First-principles data

| Compound | Symmetry | System | Method | Remark | Work function φ [eV] |
|---|---|---|---|---|---|
| Ti$_{4}$WGe$_{3}$ | I4/mcm | (101)-oriented surface, 4.5 Å film | DFT-PBEsol | - | 4.1 |
| CrB-type VB | - | (100)-oriented surface, 6.0 Å film | DFT (LDA) | - | 4.5 |
| PtPd$_{5}$Cu$_{6}$ | Cmmm | (010)-oriented surface, 12.6 Å film | DFT (r2SCAN) | - | 5.0 |
| IrCu3Al6 | - | (11-20) film, about 8 Å thick, with Co for the outermost Al | hybrid DFT (HSE06) | doubtful | 4.4 |
| V$_{3}$W$_{2}$Mo$_{3}$ | Immm | (010)-oriented surface, 8.7 Å film | DFT-PBEsol | - | 4.7 |
| Ir2CoNi | - | (100) film, about 7 Å thick, with Ru for the outermost Co | DFT (r2SCAN) | doubtful | 5.2 |
| MnPt$_{2}$Sn$_{4}$ | R$\bar{3}$m | (10$\bar{1}$1)-oriented surface, 11.1 Å film | DFT (LDA) | - | 4.3 |
| Ag$_{5}$Cu$_{4}$ | Fmm2 | (010)-oriented surface, 17.6 Å film | SCAN+rVV10 | - | 4.4 |
| MgCu$_{4}$P$_{2}$ | - | slab cut parallel to the (001) plane, about 9 Å thick (on the ordered crystal's own axes), with Ca for the outermost Mg | DFT-PBEsol | - | 4.2 |
| AsP | - | Ge$_{As}$ in a sheet, 1 in 24 | DFT (r2SCAN) | - | 5.3 |
| ZnGaSnSb$_{3}$ | Imm2 | (100)-oriented surface, 8.8 Å film | rev-vdW-DF2 | - | 4.7 |
| Pd$_{4}$Te | P$\bar{4}$2$_{1}$c | (110)-oriented surface, 3.8 Å film | HISS | - | 5.0 |